{"formula": "AlN(0001) with 3/4 ML of F (1 ML = one per top-layer Al atom)", "case": "surface Al atom (bonded to 3 N and F; 1.8 Å below the adsorbate-free surface's top heavy atom; one of 2 alike) beside intact adsorbed HBr, θ = 1.00 nm⁻²", "xc": "r2SCAN ΔSCF on r2SCAN+rVV10 geometries", "remark": "its lab check passed, but had no case like this; the slab has an unscreened polarization field; the slab's own field lowers the top's lines by roughly 0.55 eV against the substrate's; its calibration, in a metal, may not carry over; at best metastable, as a reacted form is lower; a bond of the surface opens", "Al 2p3/2 BE (vs. E_vac of the adsorbate-free surface, one-point calibration to experiment) [eV]": 80.94}
{"formula": "Al(111) (clean surface)", "case": "surface Al atom (bonded to 7 Al, and to Cl and Ta of the adsorbate; 0.3 Å above the adsorbate-free surface's top heavy atom) beside the adsorbed product of the step TaCl5 → TaCl4* + Cl*, θ = 0.91 nm⁻²", "xc": "RPBE ΔSCF on r2SCAN+rVV10 geometries", "remark": "its lab check passed, but had no case like this; the product may have lower forms", "Al 2p3/2 core-level binding energy relative to EF (calibrated against one experimental peak) [eV]": 73.17, "Al 2p3/2 relative binding energy (substrate line set to zero) [eV]": 0.53}
{"formula": "Ir(111) (clean surface)", "case": "Al atom (bonded to 3 N, and to Ir of the surface) of intact adsorbed Al(NMe2)3, θ = 0.98 nm⁻²", "xc": "PBEsol ΔSCF on r2SCAN+rVV10 geometries", "remark": "its lab check passed, but had no case like this; its calibration, in a metal, may not carry over", "Al 2p3/2 core-level binding energy relative to EF (calibrated against one experimental peak) [eV]": 72.40}